| compound | space group | system | method | remark | result |
|---|---|---|---|---|---|
| gas-phase ion-pair formation e⁻ + MoCl3(PMe3)2 → MoCl3(PMe3)⁻ + PMe3⁺ + e⁻ | - | - | PBE0-D3(BJ)//ωB97X-D3(BJ) | not checked against measurements | 0 K thermochemical limit for the reaction 7.07 eV |
| Mo(NtBu)2(NMe2)2 adsorbed on bare β-Mo2N(001) | - | coverage 0.69 per nm², intact | r2SCAN+rVV10 | the surface is metastable, as it has a lower form | adsorbate net charge from Bader analysis -1.49 e; work function change upon adsorption -0.97 eV |
| reactant complex of the gas-phase protolysis WH2Cp2 + HCl → WH2CpCl + CpH | - | singlet | ωB97X-D3(BJ) | - | H-C bond distance (bond that forms during the reaction) 2.74 Å; H-C MBO (bond formed on reaction) 0.00 |
| transition state for H penetration into the Al-terminated RuAl(100) surface | - | 1.4 H atoms/nm², between its most stable site on the surface and that up to 2.15 Å deep | rev-vdW-DF2 | - | signed vertical distance of H above the clean slab's top atoms -0.98 Å; H–Ru NN distance 1.61 Å; H–Al NN distance 1.80 Å; net Bader charge of H -0.56 e |
| reaction Ni(acac)* → Ni* + acac* on Ni/Si-terminated NiSi(111) | - | acac: acetylacetonate | rev-vdW-DF2 | this method missed its lab check; the barrier may be far too high, as the path may not begin at the reactant's lowest pose | transition-state energy relative to the adsorbed reactant 0.83 eV |
| (2×1)-reconstructed Si(100) with each dimer atom capped by a single H compared with amorphous SiO2 bearing 4.1 OH/nm² | - | initial uptake of Mo(CO)6 with no inhibitor, precursor at 10 Pa | transition-state theory on r2SCAN+rVV10 (no better than guessing on published processes) | this method missed its lab check on sticking probabilities; first steps on ideal surfaces, not a film's selectivity; one patch of a glass that a learned potential made; the slab has a lower form; this approach missed its lab check on selectivity | log10(uptake rate on H-terminated Si / uptake rate on SiO2) at 150 °C -6.5; log10(uptake rate on H-terminated Si / uptake rate on SiO2) at 250 °C -5.0; log10(uptake rate on H-terminated Si / uptake rate on SiO2) at 350 °C -4.0 |
| alpha-quartz SiO2 | P3221 | S on O's site next to interstitial O, charge +1, C1 symmetry, local vibrational mode: the only one, mainly a stretch of S-O, in a phonon gap | PBEsol at r2SCAN's lattice | its lab check passed, but had no case like this | ν_harm 946 cm⁻¹ |
| reaction Pt(MeCp)(CH3)3* + H* → Pt(MeCp)(CH3)2* + CH4* on Si-terminated PtSi(011) (axes b < a < c) | - | - | harmonic transition-state theory on r2SCAN+rVV10//rev-vdW-DF2 | the same calculation in rev-vdW-DF2 missed its lab check on barriers | log10(k_f/s⁻¹) at 200 °C, per site at unit coverages 1.3; log10(k_f/s⁻¹) at 300 °C, per site at unit coverages 3.4; log10(k_f/s⁻¹) at 400 °C, per site at unit coverages 4.8; log10 of the reverse reaction rate per site in s⁻¹ at unit coverages and 300 °C -13.9 |
| amorphous phase of In-Ga-Zn-O with 5:1:6 cation stoichiometry | - | In atom (bonded to 4 O; to 6 O without the defect; 2.60 Å from the defect) at an O vacancy (charge 0; the missing O was bonded to 4 In; nearest metals In at 1.5 Å, In at 2.1 Å, In at 2.2 Å, In at 2.6 Å and Zn at 3.7 Å) | LAK on r2SCAN geometries | such values missed their lab check, which had only other elements; a learned potential made the glass | C_Q (e²qQ/h) of ¹¹⁵In 386 MHz |
| tetragonal (P42/nmc) ZrO2 with Gd on 6.25% of the cation sites, Ce on 3.12% of the cation sites and compensating vacancies on 1.56% of the O sites | - | stress-free, one quasi-random Zr29Gd2CeO63 cell | r²SCAN | not checked against measurements | average high-frequency dielectric constant ε_∞ 5.09 |
| SiHBr2* dissociation into SiBr2* and H* on the Si-terminated C49-TiSi2(021) surface (a < c < b) | - | - | harmonic transition-state theory on r2SCAN+rVV10//rev-vdW-DF2 | the same calculation in rev-vdW-DF2 missed its lab check on barriers | log10 k_fwd (s⁻¹) at 200 °C 8.1; log10 k_fwd (s⁻¹) at 300 °C 9.0; log10 k_fwd (s⁻¹) at 400 °C 9.7; log10 of the reverse reaction rate per site in s⁻¹ at unit coverages and 300 °C 5.6 |
| fluorine-terminated m-HfO2(-111) with a F surface density of 18.3 nm⁻² | - | reaction Hf* + 4 F* + 3 Sn(acac)2(g) → Hf vacancy + HfF(acac)3(g) + 3 SnF(acac)(g) at a top Hf atom (originally bonded to already come out onto the surface, 6.3 Å from its site, and has 6 F), in a rebuilt form of the surface, 1.31 nm² cell | r2SCAN+rVV10 | this method missed its lab check on which materials etch; the surface has many rebuilt forms, and lower ones may exist; the surface is metastable, as it has a lower form | total reaction energy per atom removed 1.85 eV |
| fluorine-doped β-Ga2O3 (C2/m) at a doping level of 9.5×10²⁰ cm⁻³ (1.67% of the oxygen sites) | - | periodic array of neutral dopants, site beside 3 Ga (1 of them tetrahedral), at the undoped r2SCAN lattice, site symmetry m, no spin-orbit coupling | LAK on r2SCAN geometries | the same calculation in HSE06 missed its lab check; another form is close in energy, and other methods may prefer it | BM shift (undoped host, RBA, same electron density n) 1.027 eV; optical effective mass of the undoped host in the rigid-band approximation at the same electron concentration 0.427 m_e; ħω_p (unscreened, undoped host in the RBA, equal electron density) 1.75 eV |
| clean Co(0001) | - | ordered monolayer of the thiol C8H18S (R-SH → RS* + ½ H2, R = octyl), 4.76 molecules per nm², 1 per cell | r2SCAN+rVV10 on rev-vdW-DF2 geometries | this kind of calculation missed its lab check; such changes were mostly too negative | coating-induced work function change -1.96 eV |
| dimerized Si(100)-(2×1) slab with one Si–OH and one Si–H bond per dimer (all Si–OH on the same side of the row) | - | band of the antisymmetric C-H stretch of CH2 bonded to C and N (mixed with the antisymmetric C-H stretch of CH3 bonded to N; the higher in wavenumber of 2 such; one mode per cell) at the reacting site after the step O-H* + Hf(NEtMe)4 → O-Hf(NEtMe)3* + HNEtMe, 1.2 nm² cell | GGA-PBEsol | not checked against measurements; the product may have lower forms | IR intensity per cell with the field normal to the surface 0.0 km/mol |
| hexagonal La2O3 | P-3m1 | C on La's site, in its lowest form at each charge | r²SCAN | the same atoms are lower as another defect; the supercell may bias an open shell's anisotropy; not checked against measurements | ∂E^f/∂ε_biax, (001) plane, tensile ε > 0, q = -3, E_F = VBM -265 meV/%; rate of change of the formation energy with uniaxial-stress tensile strain along [100], q = -3, Fermi energy at the valence band edge, lowest value over orientations -91 meV/%; max ∂E_form/∂ε for [100] uniaxial stress, tension positive, maximum taken over orientations, charge state q = -3, ε_F = VBM -18 meV/% |
| an O vacancy near the interface of amorphous SiO2 on amorphous InGaZnO4 (model 2) | - | 1.2 Å into the amorphous InGaZnO4 from interface 1, at a site bonded to 1 In + 2 Zn, Fermi level at the VBM of amorphous InGaZnO4, against O2 molecules | r²SCAN | one site in one model; not checked against measurements | defect formation energy E_f for q = +1 2.55 eV; defect formation energy E_f for q = 0 3.84 eV |
| rearranged form of bare monoclinic HfO2(001) | - | recoil ejection of Hf from the surface, kick along the outward normal to the Hf atom, which has 5 Hf-O bonds to the surface and lies 0.92 Å below the highest atom, 1.06 nm² cell at 0 K, one trajectory after a recoil of 15.09 eV | r2SCAN molecular dynamics | may be off, as the trajectory didn't conserve energy well | restoring force on Hf at 14.41 fs 5.34 eV/Å; restoring force on Hf at 26.91 fs 4.86 eV/Å; restoring force on Hf at 43.64 fs 3.36 eV/Å; restoring force on Hf at 61.62 fs 4.11 eV/Å; restoring force on Hf at 79.62 fs 4.69 eV/Å; restoring force on Hf at 104.89 fs 3.99 eV/Å |
| W(110), with half a layer of O in threefold hollows (2×1) | - | recoil ejection of O from the surface, kick along the outward normal to the O atom, which has 3 O-W bonds to the surface and is outermost, 1.13 nm² cell at 0 K, one trajectory after a recoil of 7.778 eV | r2SCAN molecular dynamics | - | increase in potential energy at t = 5.77 fs 1.76 eV; increase in potential energy at t = 12.93 fs 4.58 eV; increase in potential energy at t = 23.18 fs 6.13 eV; increase in potential energy at t = 34.59 fs 6.72 eV; increase in potential energy at t = 51.92 fs 7.05 eV |
| the reaction SiH3Cl* → SiH2Cl* + H* on Ni-terminated δ-Ni2Si(100) (axes b < a < c) | - | - | rev-vdW-DF2 | this method missed its lab check; it probably has a faster way to split | transition-state energy relative to the adsorbed reactant 0.04 eV; energy of the activated complex relative to the reactant in the gas phase -1.80 eV |
| amorphous InGaZnO4 with a low mass density of 5.53 g cm⁻³ | - | Ga atom (bonded to 5 O; 3.71 Å from the defect) at an O vacancy (charge +2; the missing O was bonded to 1 Ga and 3 Zn; nearest metals Ga at 2.3 Å, Zn at 2.6 Å, Zn at 3.1 Å, Zn at 3.5 Å and Ga at 3.6 Å) | LAK on r2SCAN geometries | such values missed their lab check; a learned potential made the glass | quadrupole interaction constant C_Q of the ⁷¹Ga nucleus -11.2 MHz |
| C solute at the Σ5(210)[001] STGB in bcc Mo | - | one solute atom per 0.89 nm² | RPBE | only its sign in r2SCAN was checked against measurements | Rice-Wang ΔW_sep per solute, most favorable free-surface site on either side of the fracture (< 0 embrittling) -0.18 eV |
| loss of Br⁻ from SeO2Br on gas-phase electron attachment to leave neutral SeO2 | - | - | PBE0-D3(BJ)//ωB97X-D3(BJ) | not checked against measurements | 0 K thermochemical limit for the reaction -2.81 eV |
| amorphous Ga2O3 (a-Ga2O3) | - | O atom (bonded to 3 Ga; 2.94 Å from the defect) at an O vacancy holding one H (charge -1; as H on metal; the missing O was bonded to 3 Ga; nearest metals Ga at 1.3 Å, Ga at 1.8 Å, Ga at 2.5 Å, Ga at 3.0 Å and Ga at 3.1 Å) | r²SCAN | not checked against measurements; a learned potential made the glass; metals trap two of the electrons, and in HSE06 such forms are almost never as stable as charge +1; without the cell's charged background, about 0.2 eV higher per unit of positive charge; with the core hole its sign may differ | O 1s BE shift (initial state only) vs. mean O BE of the defect-free film 0.21 eV; initial-state contribution to the O 1s binding energy shift, referenced to the same atom with no defect present -0.21 eV |